First-principles data

Within DD-PBE0 on HSE06 geometries, a Si self-interstitial in β-silicon nitride (charge -1, spin 1/2, about Cs symmetry, nucleus: N with 3 Si at 1.73 to 1.75 Å, 2.96 Å from the atom with the most spin, mean of 2 alike) is found to have an a_iso(¹⁴N) of 3.16 MHz, a ¹⁴N dipolar HFCC A_dip (A∥ = A_iso + 2A_dip) of 1.14 MHz, a ¹⁴N NQCC of -2.52 MHz and a site spin magnetisation (Voronoi-cell integration) of 0.028 electrons.
A B-for-Ga substitution neighboring a N self-interstitial in alpha-gallium nitride (charge 0, spin 1/2, about Cs symmetry, nucleus: N with 1 N at 1.35 Å and 3 Ga at 1.94 to 2.01 Å, 1.35 Å from the atom with the most spin) was studied in hybrid DFT (HSE06), where its a_iso(¹⁴N) equals 6.52 MHz, its ¹⁴N dipolar HFCC A_dip (A∥ = A_iso + 2A_dip) equals 12.4 MHz, its ¹⁴N NQCC equals -2.80 MHz, its η equals 0.85, its site spin magnetisation (Voronoi-cell integration) equals 0.225 electrons and its integrated s spin density inside the atomic PAW sphere equals 0.005 electrons.
A P-for-Si substitution neighboring a H interstitial in orthorhombic disilicon dinitride oxide (space group Cmc21) (charge +1, spin 1/2, about C1 symmetry, nucleus: N with 3 Si at 1.71 to 1.74 Å, 2.54 Å from the atom with the most spin) was studied in PBEsol on HSE06 geometries (remark: this charge is never the stable one), where its a_iso(¹⁴N) equals 6.05 MHz, its ¹⁴N dipolar HFCC A_dip (A∥ = A_iso + 2A_dip) equals 2.13 MHz, its ¹⁴N NQCC equals -2.08 MHz and its site spin magnetisation (Voronoi-cell integration) equals 0.037 electrons.
Within hybrid DFT (HSE06), a Ge-for-N substitution in 2H-aluminum nitride (charge +1, spin 1, about Cs symmetry, nucleus: N with 4 Al at 1.88 to 1.91 Å, 3.24 Å from the atom with the most spin) is found to have an a_iso(¹⁴N) of 4.44 MHz, a ¹⁴N dipolar HFCC A_dip (A∥ = A_iso + 2A_dip) of 1.26 MHz, a ¹⁴N NQCC of 0.36 MHz, a η of 0.03, a site spin magnetisation (Voronoi-cell integration) of 0.050 electrons and an integrated s spin density inside the atomic PAW sphere of 0.004 electrons.